## LaYTa2O8 (P2, No. 3), +1.2% shear strain between [010] and [001]
mBEEF results
theoretical lowest direct band-gap energy E_dir: 4.642 eV

## CdHfO3 (R-3, No. 148), at 6 GPa
GGA-PBEsol results
theoretical lowest direct band-gap energy E_dir: 3.291 eV

## HfSn2S4Se2 (C2/m, No. 12)
DFT-LDA results
theoretical lowest direct band-gap energy E_dir: 0.550 eV

## Mg2SnBeSe4 (C2/m)
GW (G₀W₀@r2SCAN) results
theoretical lowest direct band-gap energy E_dir: 2.018 eV

## SrBi2O6 (P-31m, No. 162), at 5 GPa
AM05 results
theoretical lowest direct band-gap energy E_dir: 1.822 eV

## C4H6O2 (Fdd2, No. 43)
HSEsol results
theoretical lowest direct band-gap energy E_dir: 6.333 eV

## ZnIn4P4O (R3m, No. 160)
HSE06 hybrid DFT results
theoretical lowest direct band-gap energy E_dir: 0.612 eV

## Pb3CdSSe3 (Imm2, No. 44), +1% uniaxial strain along [100]
M06-SX results
theoretical lowest direct band-gap energy E_dir: 1.715 eV

## cinnabar-type HgTe, -3.6% uniaxial strain along [0001]
r2SCAN meta-GGA results
theoretical lowest direct band-gap energy E_dir: 0.937 eV
measured: unstrained HgTe (zincblende, F-43m): band gap = 0.0 eV (298 K, zero-gap, direct)

## Sr4CuAuSb2 (P4/mmm, No. 123)
GGA-PBEsol results
theoretical lowest direct band-gap energy E_dir: 0.330 eV

## Kr (Fm-3m, No. 225), at 8 GPa
HSE06+D3 results
theoretical lowest direct band-gap energy E_dir: 9.311 eV
measured: Kr (solid, Fm-3m) at ambient pressure: band gap = 11.6 eV (single crystal)

## Sr6Ca6SnSi5 (P-6, No. 174), -1.5% biaxial strain in the (0001) plane
r2SCAN meta-GGA results
remark: doubtful: the gap is so narrow that the bands may be crossed or inverted
theoretical lowest direct band-gap energy E_dir: 0.105 eV